| Crystal | Space group | System | Theory | Remark | Result |
|---|---|---|---|---|---|
| bare Cu(111) | - | Cl atom (in Cl2OP; bonded to P) of reacted POCl3 (split into Cl2OP (on Cu) and Cl (on Cu)), coverage 1.14 per nm² | PBEsol ΔSCF on r2SCAN+rVV10 geometries | not checked against measurements; other products may be lower | Cl 2p3/2 BE shift (after adding the work function of the surface without adsorbates, reference: Cl attached to P in POCl<sub>3</sub> vapor) -3.26 eV |
| step HI* + Br* → HBr* + I* on Mo(110) with a preadsorbed Br coverage of 6.2 nm⁻² | - | periodic surface cell of 1.12 square nanometres | harmonic transition-state theory on optB88-vdW//rev-vdW-DF2 | the same calculation in rev-vdW-DF2 missed its lab check on clean surfaces' barriers; the layer rearranges into a higher form than its reference, and a lower one may exist; the path may rise further; only an estimate, as no saddle converged | log₁₀(k<sub>1</sub>/s⁻¹), forward step, per site with θ = 1 for each adsorbed reactant, T = 200 °C 2.1; log₁₀(k<sub>1</sub>/s⁻¹), forward step, per site with θ = 1 for each adsorbed reactant, T = 300 °C 3.8; log₁₀(k<sub>1</sub>/s⁻¹), forward step, per site with θ = 1 for each adsorbed reactant, T = 400 °C 5.1; log10 k<sub>b</sub> (s⁻¹ per site, unit coverages) at 300 °C 3.8 |
| indium gallium zinc oxide (InGaZnO<sub>4</sub>) | P2/m, no. 10 | (Al<sub>Ga</sub>–O<sub>i</sub>) defect complex, Ga and Zn ordered in rows, charge 0, Cs symmetry, local vibrational mode: the 2nd highest of 2, shared by the defect's O and Al | PBEsol at r2SCAN's lattice | its lab check passed, but had no case like this; may lie within the host's longitudinal optical band | harmonic vibrational frequency 690 1/cm |
| ruthenium monosilicide (RuSi) | Pm-3m, no. 221 | freestanding (100) thin film (t = 0.73 nm), thickness 5 atomic layers, two Si-terminated surfaces, T = 300 K, I ∥ [010] | PBEsol on rescaled r2SCAN geometries | not checked against measurements | Sharvin conductance per unit width with E<sub>F</sub> shifted by -0.2 eV 8.39 G₀/nm; Sharvin conductance per unit width with E<sub>F</sub> shifted by -0.1 eV 9.07 G₀/nm; Sharvin conductance per unit width with E<sub>F</sub> shifted by +0.1 eV 8.21 G₀/nm; Sharvin conductance per unit width with E<sub>F</sub> shifted by +0.2 eV 7.91 G₀/nm |
| (100) face of face-centered cubic iridium with 0.5 monolayer of iridium adsorbed at random lattice positions | - | 2 structures sampled and averaged, surface repeat unit of 118 Å² | r2SCAN | not checked against measurements | fraction of reflected electrons with conserved in-plane wavevector 0.28; share of reflected electrons that change band 0.47 |
| Si<sub>2</sub>N<sub>2</sub>O in non-crystalline form | - | one Ar atom | transition-state theory on r2SCAN on r2SCAN+rVV10 geometries | not checked against measurements; a learned potential made the glass; uncertain by an order of magnitude or more; a real film may be far more permeable | log10 permeability in mol/(m s Pa) at 25 °C (dilute-gas limit, median of 5 cells) -101.8; log10 permeability in mol/(m s Pa) at 200 °C (dilute-gas limit, median of 5 cells) -69.6; log10 permeability in mol/(m s Pa) at 400 °C (dilute-gas limit, median of 5 cells) -53.2; log10 permeability in mol/(m s Pa) at 900 °C (dilute-gas limit, median of 5 cells) -36.7 |
| substitutional Sn on the S site in freestanding 2H-WS<sub>2</sub> monolayer | - | - | r2SCAN+rVV10 | such values missed their lab check | (−2/−1) CTL above the VBM 2.42 eV; (−2/−1) CTL below the CBM -0.45 eV; ε(-1/-2) vs. vacuum -3.53 eV |
| an isolated pair of neutral Cr and Se atoms | - | lowest electronic state found, relative to the separate atoms | scalar-relativistic Hartree-Fock | not checked against measurements | interatomic potential energy U(r) at r = 2 Å 0.455 eV |
| vacuum-separated Hf<sub>0.5</sub>Zr<sub>0.5</sub>O<sub>2</sub> (101) slab containing 12 cation planes and constructed from the non-centrosymmetric orthorhombic structure (space group Pca2_1) | - | polar axis along c, alternating Hf and Zr planes, clean surfaces | LDA on r2SCAN+rVV10 geometries | not checked against measurements; includes the effect of the field from its faces' net charge; it may have no barrier to the lower form; only metastable | surface excess energy per unit area relative to the parent crystal, averaged over both sides 2.179 J/m2; ΔE vs. bulk monoclinic (P21/c) 460.4 meV per cation |
| LaNi4Si | Cmmm | r2SCAN structure, axes c < a < b | r2SCAN + Boltzmann transport with a constant mean free path | this method missed its lab check | Hall carrier concentration n<sub>H</sub> at 295 K (from the magnitude of the mean R<sub>H</sub>) 5.74 ×10²² cm⁻³; Hall-effect mobility at 295 K per nm of carrier mean free path 0.879 cm² V⁻¹ s⁻¹ |
| amorphous InGaZnO_x (In/Ga/Zn molar ratio 2/1/1) | - | In atom (bonded to 6 O; 2.78 Å from the defect) at interstitial H (charge -1; as a hydroxyl; nearest metals In at 2.8 Å, In at 2.8 Å, In at 2.9 Å, In at 3.0 Å and In at 3.1 Å) | LAK on r2SCAN geometries | such values missed their lab check, which had only other elements; a learned potential made the glass; it may ionize in a larger cell; metals trap two of the electrons, and in HSE06 such forms are almost never as stable as charge +1; includes a lasting rearrangement of the glass | ¹¹⁵In nuclear quadrupole coupling constant (C_Q) -299 MHz |
| wz-AlN with a cation-site Gd concentration of 16.7% | - | fully relaxed, single Al<sub>40</sub>Gd<sub>8</sub>N<sub>48</sub> SQS | r2SCAN+rVV10 | this method missed its lab check | thickness coupling coefficient kt² 7.6 % |
| amorphous InGaZnO_x (In/Ga/Zn molar ratio 1/3/6) | - | O atom (bonded to 2 In and 1 Zn at 1.90 to 2.08 Å), defect-free, melt-quenched sample 1 | r2SCAN | such values missed their lab check; a learned potential made the glass; the sign means little, as η is near 1 | C_Q (e²qQ/h) of ¹⁷O 4.59 MHz; quadrupole asymmetry parameter η 0.90 |
| clean Si(111)-2×2 with adatoms | - | reaction SiHCl3(g) → SiCl3* + H* (dissociative adsorption; SiCl3 goes to the Si rest atom and H to the Si adatom) at an adatom and the nearest rest atom (bare Si and bare Si), computational cell spanning 1.54 nm^2 | RPBE//r2SCAN+rVV10 | not checked against measurements | reactant adsorption energy (negative if bound) 0.20 eV; reaction energy ΔE<sub>r</sub> with respect to the isolated reactants -1.19 eV |
| Ga dangling bond back-bonded to three N atoms near the Si<sub>3</sub>N<sub>4</sub>/GaN(1-100) interface | - | 0.7 Å into the GaN from interface 1, total charge 0, reaction: Ga• + H2 → Ga-H + H | r2SCAN | one path at one site in one model; a doubtful saddle; no saddle lies above both ends; not checked against measurements | apparent activation energy relative to the separated neutral dangling bond and gas-phase H<sub>2</sub> 1.65 eV |
| β-Si<sub>3</sub>N<sub>4</sub>(0001) (NH<sub>2</sub>: 6.0 nm⁻², NH: 6.0 nm⁻²) | - | band of the symmetric N-H stretch of weakly hydrogen-bonded NH2 bonded to Si (3 modes per cell) at the reacting site before the step N-H* + HfCp(NMe2)3 → N-Hf(C5H5)(NMe2)2* + HNMe2, slab model with a cell area of 1.5 nm² | PBEsol | not checked against measurements | IR intensity per cell from the dynamic dipole normal to the surface 5.6 km/mol |
| the gas-phase dissociative electron attachment e⁻ + C5F12 → CF3CF2CF2CF2CF2⁻ + F | - | parent molecule: perfluoropentane | ωB97M-V//ωB97X-D3(BJ) | not checked against measurements | thermochemical threshold at 0 K 3.14 eV |
| single Ru atom on freestanding 1H-WSe<sub>2</sub> monolayer with two adjacent Se column vacancies (four Se atoms missing) | - | - | rev-vdW-DF2 on r2SCAN+rVV10 geometries | not checked against measurements; assumes that the spin changes freely; leaving the opening costs more | through-sheet diffusion barrier from where the atom lands 0.09 eV |
| amorphous In-Ga-Zn oxide (In:Ga:Zn = 2:1:2) | - | O atom (bonded to 2 In and 2 Zn; 3.92 Å from the defect) at interstitial H (charge +1; as a hydroxyl; nearest metals Zn at 2.4 Å, In at 2.5 Å, Ga at 2.5 Å, Ga at 2.5 Å and Zn at 2.6 Å) | LAK on r2SCAN geometries | such values missed their lab check; a learned potential made the glass | C_Q (e²qQ/h) of ¹⁷O -1.37 MHz |
| amorphous Al<sub>2</sub>O<sub>3</sub> surface bearing 7.2 OH groups per nm² | - | reaction O-[C3H9Si]* + AlMe2(OiPr) → O-AlMe(OiPr)* + [C3H9Si]Me (AlMe2(OiPr) = isopropoxodimethylaluminium) at a full inhibitor layer of (dimethylamino)trimethylsilane (bound by SiMe3(NMe2) + H* → SiC3H9* + C2H7N; 2.7 per nm²), less one molecule per cell,, supercell area 1.11 nm², p<sub>gas</sub> = 10 Pa | transition-state theory on rev-vdW-DF2//r2SCAN+rVV10 | not checked against measurements; a higher saddle may lie on the way; one patch of a glass that a learned potential made; the slab has a lower form; with estimated vibrations | log10 of the rate constant from the adsorbed state in s⁻¹ at 250 °C -6.3 |
| reaction of the HF<sub>2</sub>⁻ anion with Si(OH)<sub>3</sub>–SnH<sub>3</sub> (model compound for SiGeSn) that cleaves the Si–Sn linkage in water | - | extra explicit waters: 3, etchant: 1 M, mechanism: associative | ωB97M-V/C-PCM//B3LYP-D4 | this method missed its lab check | free energy of the pre-reaction complex with respect to the isolated reactants at 25 °C 6.3 kJ mol⁻¹; Gibbs free energy of the first transition state (Si-F bond formation) relative to the separated reactants at 25 °C 43.8 kJ mol⁻¹; free energy of intermediate 1 (adduct) at 25 °C with respect to the separated reactants 15.5 kJ mol⁻¹; Gibbs free energy change at 25 °C from the separated reactants to the second intermediate, with the bond broken and a new group bonded to the central atom -29.1 kJ mol⁻¹; ΔG‡ for H transfer via TS3 measured from the separated reactants at 25 °C -21.6 kJ mol⁻¹; G(product complex) − G(separated reactants) at 25 °C -89.9 kJ mol⁻¹ |
| Hf<sub>0.75</sub>Zr<sub>0.25</sub>O<sub>2</sub> (polar orthorhombic Pca2₁) doped with La on 6.25% of the cation sublattice and charge-balanced by vacancies on 1.56% of O sites | - | fully relaxed, single Hf<sub>23</sub>Zr<sub>7</sub>La<sub>2</sub>O<sub>63</sub> SQS | r2SCAN+rVV10 | not checked against measurements | mean electronic dielectric constant 4.78 |
| wz-AlN with a cation-site Gd concentration of 33.3% | - | (0001) film, -1% biaxial strain, one Al<sub>32</sub>Gd<sub>16</sub>N<sub>48</sub> SQS, single-domain | LDA | not checked against measurements | elastic constant C<sub>11</sub> 246 GPa; elastic constant C<sub>12</sub> 135 GPa; elastic constant C<sub>13</sub> 129 GPa; elastic constant C<sub>33</sub> 244 GPa; elastic constant C<sub>44</sub> 59 GPa |
| h-BN-like Al<sub>0.75</sub>Sc<sub>0.25</sub>N with 12.5% Ge and 4.17% compensating vacancies on the cation sublattice, constrained to be planar | - | fully relaxed, single Al<sub>28</sub>Sc<sub>12</sub>Ge<sub>6</sub>N<sub>48</sub> SQS | LDA | not checked against measurements | total energy relative to the wurtzite structure 110.6 meV per formula unit |